Task: estimate the MACE-MPA-0 (machine-learned potential) result for AgInFe2Te4 [I-42m] (+0.75% biaxial strain in the (001) plane).
Answer: strain energy per atom 0.475 meV atom⁻¹ and average of the two in-plane principal stresses (tension taken as positive) 0.325 GPa

Task: estimate the PET-OMAD-S (machine-learned potential) result for layered perovskite Na2La2Ti3O10 (+4.5% equibiaxial strain in (001), other strain components zero).
Answer: strain energy per atom 43.63 meV atom⁻¹ and average of the two in-plane principal stresses (tension taken as positive) 10.99 GPa

Q: What does Tersoff (force field) give for 19H-SiC [P3m1] (+4.5% uniaxial strain along [0001])?
A: The strain energy per atom is 33.21 meV atom⁻¹ and the uniaxial stress (tension positive) is 22.75 GPa.

Task: estimate the PBE+D3(BJ) result for cristobalite-like BPO4 (under uniaxial strain of +0.5% in the [100] direction).
Answer: strain energy per atom 0.088 meV atom⁻¹ and uniaxial stress (tension positive) 0.547 GPa

Q: What does r²SCAN+D3(BJ)-ATM give for Al3P2As [P3m1] (under uniaxial strain of -3.6% in the [0001] direction)?
A: The strain energy per atom is 14.18 meV atom⁻¹ and the uniaxial stress (tension positive) is -5.779 GPa.

Task: estimate the PBEsol result for SrCa2F6 [I4/mmm] (+1.5% uniaxial strain along [100]).
Answer: strain energy per atom 0.736 meV atom⁻¹ and uniaxial stress (tension positive) 1.335 GPa

Q: What does PET-MAD-S 1.6 (machine-learned potential) give for LuTiO3Cl [C2/m] (+1.6% biaxial strain parallel to (010))?
A: The strain energy per atom is 3.415 meV atom⁻¹ and the average of the two in-plane principal stresses (tension taken as positive) is 2.318 GPa.

Q: What does PET-OMat-S (machine-learned potential) give for ZrTi2NiSi4 [Pm] (+3% [100]/[010] shear strain)?
A: The strain energy per atom is 2.432 meV atom⁻¹ and the stress in shear is 1.751 GPa.

Q: What does PET-OMat-S (machine-learned potential) give for Li2FeO3 [C2/m] (-2% biaxial strain parallel to (001))?
A: The strain energy per atom is 6.227 meV atom⁻¹ and the average of the two in-plane principal stresses (tension taken as positive) is -5.834 GPa.

Q: What does EAM (force field) give for Fe2PtNi [Cmmm] (-3% biaxial strain parallel to (010))?
A: The strain energy per atom is 9.144 meV atom⁻¹ and the average of the two in-plane principal stresses (tension taken as positive) is -4.515 GPa.

Task: estimate the GFN1-xTB (tight binding) result for In5AlP4As2 [P3m1] (-3% biaxial strain parallel to (0001)).
Answer: strain energy per atom 17.60 meV atom⁻¹ and average of the two in-plane principal stresses (tension taken as positive) -3.716 GPa

Q: What does r2SCAN give for GaAlP2 [P-4m2] (+2% biaxial strain in the (001) plane, other dimensions held)?
A: The strain energy per atom is 9.644 meV atom⁻¹ and the average of the two in-plane principal stresses (tension taken as positive) is 3.749 GPa.

Q: What does PBEsol give for Cu2ZnGeSe4 [I-4] (-1% uniaxial strain along [110])?
A: The strain energy per atom is 0.562 meV atom⁻¹ and the uniaxial stress (tension positive) is -0.807 GPa.

Q: What does PET-MAD-S 1.6 (machine-learned potential) give for AuAgPb3 [C2] (under uniaxial strain of -4.5% in the [001] direction)?
A: The strain energy per atom is 3.249 meV atom⁻¹ and the uniaxial stress (tension positive) is -0.938 GPa.

Q: What does PET-MAD-S 1.6 (machine-learned potential) give for Ag3Zn3Sn2 [Pmm2] (+1.12% [010]/[001] shear strain) (remark: doubtful: it relaxed to a cell whose proportions differ from the given one's by over 8%)?
A: The strain energy per atom is -0.041 meV atom⁻¹ and the stress in shear is -0.052 GPa.

Task: estimate the PET-OMAD-S+D3(BJ) (machine-learned potential) result for In4PSb3 [Cm] (+2.4% biaxial strain parallel to (010)).
Answer: strain energy per atom 9.608 meV atom⁻¹ and average of the two in-plane principal stresses (tension taken as positive) 2.052 GPa